DFT results

Within HSE, Si on Hf's site near the interface of monoclinic HfO2(001) on amorphous SiO2 (1.3 Å into the monoclinic HfO2 from interface 1, at a site bonded to 7 O) (remark: one site in one model; this method missed its lab check) is found to have a defect level (0/-2) measured from the valence band edge of monoclinic HfO<sub>2</sub> of 5.11 eV, an E<sub>CBM</sub>(monoclinic HfO<sub>2</sub>) − ε(0/-2) of 0.57 eV, a trap energy E<sub>T</sub> − E<sub>V</sub> for the 0/-2 transition, with respect to the a-SiO<sub>2</sub> valence band of 5.65 eV and a depth of the (0/-2) defect level below the conduction band edge of amorphous SiO<sub>2</sub> of 1.82 eV.